{"formula": "Zr4IrPd3", "sg": "Pm", "xc": "r²SCAN", "interband ε2 averaged over 800–2500 nm": 37}